Computed values

At the GGA-PBEsol level, a monolayer of GeSe isostructural with SnS (at +4% strain along the armchair axis with the other axis held, in a form with no polar shift, on the polar form's lattice) (remark: not checked against measurements) shows a ΔE vs. the polar structure of 96.91 meV per 4-atom cell.
At the HSE06 on r2SCAN+rVV10 geometries level, a monolayer of SnTe isostructural with SnS (at +4% strain along the armchair axis with the other axis held, in a form with no polar shift, on the polar form's lattice) (remark: not checked against measurements) shows a ΔE vs. the polar structure of 74.05 meV per 4-atom cell.